Simulation summary

crystal, case, theory, remark, effective number of nearest neighbors of Sn, mean interatomic distance from Sn to its bonded neighbors [Å], effective number of nearest neighbors of Hf, mean interatomic distance from Hf to its bonded neighbors [Å], effective number of nearest neighbors of O, mean interatomic distance from O to its bonded neighbors [Å]
P42/nmc tetragonal HfO2 containing 6.25% tin on the metal sites, "epitaxial constraint: polar phase (001), biaxial strain 0%, orientation of lowest energy for this phase, 1 SQS, Hf30Sn2O64", r2SCAN+rVV10, "the tetragonal cell is distorted, and is tetragonal only on average", 5.9, 2.051, 6.4, 2.124, 3.2, 2.119